Computed values

orthorhombic SrPbHf2O6 (Pmma, orthorhombic), Pmma-type order, 67% pairs of dissimilar atoms; DFT-r2SCAN; reflectance at 589 nm 15.03 %; refractive index at 589 nm 2.266; extinction coefficient at 589 nm 0.000; refractive index at 193 nm 2.504; extinction coefficient at 193 nm 1.466
trigonal AgSc2AlO5 (P3m1, trigonal); rev-vdW-DF2; reflectance at 589 nm 15.51 %; refractive index at 589 nm 2.224; extinction coefficient at 589 nm 0.368; refractive index at 193 nm 2.366; extinction coefficient at 193 nm 1.063
orthorhombic Ba2CuO3 (Immm, orthorhombic), biaxial ε_∥ = +3.6%, (001) plane; DFT-r2SCAN; reflectance at 589 nm 12.23 %; refractive index at 589 nm 2.054; extinction coefficient at 589 nm 0.181; refractive index at 193 nm 2.075; extinction coefficient at 193 nm 0.665
tetragonal Ti4RuAu (P4/mmm, tetragonal), +3.6% axial strain in the [001] direction; DFT-r2SCAN; reflectance at 589 nm 59.17 %; refractive index at 589 nm 3.764; extinction coefficient at 589 nm 3.766; refractive index at 193 nm 1.173; extinction coefficient at 193 nm 2.414
trigonal carbon diselenide (P-3m1, trigonal); rev-vdW-DF2; reflectance at 589 nm 58.36 %; refractive index at 589 nm 2.703; extinction coefficient at 589 nm 3.501; refractive index at 193 nm 0.432; extinction coefficient at 193 nm 2.310
tetragonal Sr2HfTiO6 (P4/mmm, tetragonal), P = 7.5 GPa; G0W0+BSE; reflectance at 589 nm 14.27 %; refractive index at 589 nm 2.214
tetragonal La2CoNiCu2Si4 (P4mm, tetragonal); DFT-PBEsol; reflectance at 589 nm 47.70 %; refractive index at 589 nm 2.512; extinction coefficient at 589 nm 2.623; refractive index at 193 nm 1.820; extinction coefficient at 193 nm 2.265
trigonal KAgPtF6 (P312, trigonal), biaxial ε_∥ = -2%, (0001) plane; DFT-PBEsol; reflectance at 589 nm 12.61 %; refractive index at 589 nm 1.774; extinction coefficient at 589 nm 0.652; refractive index at 193 nm 2.173; extinction coefficient at 193 nm 0.064
hexagonal Mn5Co (P-62m, hexagonal), under +1.5% shear between [0001] and [11-20]; DFT-r2SCAN; reflectance at 589 nm 71.51 %; refractive index at 589 nm 4.980; extinction coefficient at 589 nm 5.844; refractive index at 193 nm 0.687; extinction coefficient at 193 nm 2.121
Zr2Ta3Cr (R-3m), +1.2% uniaxial strain along [1-100]; DFT-PBEsol; reflectance at 589 nm 61.67 %; refractive index at 589 nm 4.035; extinction coefficient at 589 nm 4.094; refractive index at 193 nm 1.386; extinction coefficient at 193 nm 2.693
GeSnS2Te2 (P-3m1), on the lattice of HfSnS2Te2; rev-vdW-DF2; reflectance at 589 nm 47.00 %; refractive index at 589 nm 2.647; extinction coefficient at 589 nm 2.584; refractive index at 193 nm 1.277; extinction coefficient at 193 nm 1.796
monoclinic copper germanium sulfide (Cm, monoclinic), ordered variant in Imm2; DFT-PBEsol (remark: doubtful: it relaxed to a cell whose proportions differ from the given one's by over 8%); reflectance at 589 nm 27.97 %; refractive index at 589 nm 2.933; extinction coefficient at 589 nm 0.906; refractive index at 193 nm 2.160; extinction coefficient at 193 nm 1.654
tetragonal Al4N2AsSb (P-4m2, tetragonal), at the lattice parameters of Ga4N2AsSb; DFT-r2SCAN (remark: doubtful); reflectance at 589 nm 13.70 %; refractive index at 589 nm 1.987
BaRhRuSn2 (P4/nmm); DFT-r2SCAN; reflectance at 589 nm 57.74 %; extinction coefficient at 589 nm 3.226; refractive index at 193 nm 1.788; extinction coefficient at 193 nm 1.620
trigonal Ru2BiO6 (P-31m, trigonal), +3% (0001) biaxial strain, out-of-plane dimension fixed; LAK; reflectance at 589 nm 19.27 %; refractive index at 589 nm 2.365; extinction coefficient at 589 nm 0.628; refractive index at 193 nm 1.822; extinction coefficient at 193 nm 1.576
PdSb (Cmcm); DFT-r2SCAN; reflectance at 589 nm 73.53 %; refractive index at 589 nm 1.679; extinction coefficient at 589 nm 4.265; refractive index at 193 nm 1.330; extinction coefficient at 193 nm 2.019
LiNbO3-type zinc metagermanate (R3c, rhombohedral), biaxial ε_∥ = -0.8%, (11-20) plane; HSE06+BSE; reflectance at 589 nm 12.17 %; refractive index at 589 nm 2.072
NiAs-type barium monoxide (P63/mmc, hexagonal); G0W0+BSE; reflectance at 589 nm 14.23 %; refractive index at 589 nm 2.211; vs lab value: BaO (Fm-3m): refractive index = 1.98 (at 589 nm, made by fusion)
tetragonal Sc4AlInSi4 (P4/m, tetragonal), under +6.75% shear between [110] and [001]; r2SCAN+rVV10; reflectance at 589 nm 51.74 %; refractive index at 589 nm 3.785; extinction coefficient at 589 nm 2.911; refractive index at 193 nm 1.559; extinction coefficient at 193 nm 2.378
rhombohedral PdCu2Zn2 (R-3m, rhombohedral); DFT-r2SCAN; reflectance at 589 nm 77.49 %; refractive index at 589 nm 0.987; extinction coefficient at 589 nm 3.687; refractive index at 193 nm 1.217; extinction coefficient at 193 nm 1.630
monoclinic Cu2SiSe3 (Cm, monoclinic); rSCAN; reflectance at 589 nm 29.17 %; refractive index at 589 nm 3.273; extinction coefficient at 589 nm 0.475; refractive index at 193 nm 2.410; extinction coefficient at 193 nm 1.618
Cr3Si-type trimolybdenum silicide, biaxial ε_∥ = -1.5%, (001) plane; DFT-PBEsol; reflectance at 589 nm 55.77 %; refractive index at 589 nm 4.103; extinction coefficient at 589 nm 3.327; refractive index at 193 nm 1.824; extinction coefficient at 193 nm 2.662
GeSe (I4/mmm); DFT-r2SCAN; reflectance at 589 nm 71.28 %; extinction coefficient at 589 nm 5.880; refractive index at 193 nm 0.718; extinction coefficient at 193 nm 1.339; vs lab value: GeSe (Pnma): refractive index = 4.25 (at 589 nm)
Ni5ZnAl2 (Cmmm); TASK; reflectance at 589 nm 64.60 %; refractive index at 589 nm 2.197; extinction coefficient at 589 nm 3.821; refractive index at 193 nm 1.500; extinction coefficient at 193 nm 1.867
magnesium metasilicate post-perovskite (Cmcm, orthorhombic); HSE06+BSE; reflectance at 589 nm 8.624 %; refractive index at 589 nm 1.831; vs lab value: MgSiO3 (clinoenstatite, P21/c): refractive index = 1.654 (at 589 nm)
InGa3NSb3 (P3m1); r2SCAN-L; reflectance at 589 nm 38.72 %; refractive index at 589 nm 4.069; extinction coefficient at 589 nm 0.931; refractive index at 193 nm 0.978; extinction coefficient at 193 nm 2.159
orthorhombic TaW2Al6 (C222, orthorhombic); r2SCAN+rVV10; reflectance at 589 nm 49.37 %; refractive index at 589 nm 2.682; extinction coefficient at 589 nm 2.762; refractive index at 193 nm 2.267; extinction coefficient at 193 nm 3.164
orthorhombic Cu6SiGe (Pmm2, orthorhombic), -3% [100] uniaxial strain, lateral dimensions fixed; DFT-r2SCAN; reflectance at 589 nm 42.32 %; refractive index at 589 nm 2.591; extinction coefficient at 589 nm 2.252; refractive index at 193 nm 1.554; extinction coefficient at 193 nm 1.986
tetragonal TeO2Br2 (P4/mmm, tetragonal); rMGGAC; reflectance at 589 nm 10.32 %; refractive index at 589 nm 1.835; extinction coefficient at 589 nm 0.383; refractive index at 193 nm 1.876; extinction coefficient at 193 nm 0.538
orthorhombic Au3Zn (Immm, orthorhombic); DFT-r2SCAN; reflectance at 589 nm 74.36 %; refractive index at 589 nm 1.230; extinction coefficient at 589 nm 3.770; refractive index at 193 nm 1.567; extinction coefficient at 193 nm 1.498
tetragonal SrCu2Se4 (I41/a, tetragonal); DFT-r2SCAN; reflectance at 589 nm 47.19 %; refractive index at 589 nm 1.524; extinction coefficient at 589 nm 2.275; refractive index at 193 nm 1.727; extinction coefficient at 193 nm 1.553
YCuNiGe2 (I-4m2); DFT-PBEsol; reflectance at 589 nm 44.38 %; refractive index at 589 nm 2.817; extinction coefficient at 589 nm 2.385; refractive index at 193 nm 1.633; extinction coefficient at 193 nm 2.328